{"compound": "Cr4GeTe8", "space_group": "F-43m", "system": "(100) surface, ending in 2 Te over Cr2Te2", "method": "r²SCAN+rVV10", "outer atoms move out from slab middle (Te) [Å]": 0.04}
{"compound": "rock-salt praseodymium monoarsenide", "system": "(100) surface, terminated by PrAs over PrAs", "method": "r²SCAN+rVV10", "tensile surface stress averaged over directions [N/m]": 1.0}
{"compound": "monoclinic zirconium oxide", "space_group": "P2₁/c", "system": "Ca_Zr-La_Zr associate", "method": "hybrid DFT (HSE06)", "binding energy (positive if they attract) (Ca_Zr(-2) + La_Zr(-1) → Ca_Zr–La_Zr(-3)) [eV]": -0.23}
{"compound": "monoclinic BiGdI₆", "space_group": "C2", "method": "r²SCAN+rVV10", "layer ionisation energy [eV]": 6.81, "layer electron affinity [eV]": 4.11, "layer net moment [μB per formula unit]": 7, "layer thickness between outermost nuclei [Å]": 3.56, "layer strain when freed [%]": 0.3, "layer spacing in the crystal [Å]": 6.99}
{"compound": "perovskite O₃ScV", "method": "r²SCAN+U", "nearest neighbours (V–O) [Å]": 1.97, "nearest neighbours (Sc–O) [Å]": 2.03}
{"compound": "cubic F₆GaY", "space_group": "Fm3̄m", "system": "(100) surface, terminated by F over YGaF₄", "method": "DFT (r2SCAN)", "surface energy [J/m²]": 0.7}
{"compound": "orthorhombic GaHoPd", "space_group": "Pnma", "system": "(100) surface, terminated by half a plane of Ho over Ho", "method": "DFT (r2SCAN)", "work function [eV]": 2.9}
{"compound": "monoclinic hafnium zirconate", "space_group": "Pc", "system": "Mg_Hf-V_O associate, alloy with ordered site occupancy", "method": "hybrid DFT (HSE06)", "remark": "the host may rearrange around Mg_Hf–v_O(+2); a lower state of Mg_Hf–v_O(+2) may be missing", "metastable transition level above valence band (+2/+1) [eV]": 1.32, "metastable transition level below conduction band (+2/+1) [eV]": 4.26}
{"compound": "orthorhombic HfO₄Sn", "space_group": "Cmmm", "system": "V_O, atomic position 4i: 0, 0.31, 0", "method": "DD-RSH-CAM", "remark": "further charges may be stable", "transition level above valence band (+2/0) [eV]": 3.52, "transition level below conduction band (+2/0) [eV]": 1.88, "transition level above valence band (0/-1) [eV]": 5.04, "transition level below conduction band (0/-1) [eV]": 0.37, "transition level above valence band (-1/-2) [eV]": 5.10, "transition level below conduction band (-1/-2) [eV]": 0.30}
{"compound": "m-hafnium dioxide", "system": "Ca_Hf-Mg_Hf associate", "method": "DFT (r2SCAN)", "remark": "the host may rearrange around Ca_Hf–Mg_Hf(-2)", "binding energy (positive if they attract) (Ca_Hf(-2) + Mg_Hf(0) → Ca_Hf–Mg_Hf(-2)) [eV]": 0.80}
{"compound": "tetragonal CdMg₆O₈Zn", "space_group": "P4/mmm", "system": "F_O, Wyckoff 2e, x = 0, y = 0.5, z = 0.5", "method": "r²SCAN with HSE06 band edges", "remark": "further charges may be stable", "transition level above valence band (+1/0) [eV]": 2.94, "transition level below conduction band (+1/0) [eV]": 0.02}
{"compound": "Cr2AlB2", "space_group": "Cmmm", "system": "(110) surface, ending in half a plane of Al over B", "method": "DFT (r2SCAN)", "work function [eV]": 4.6}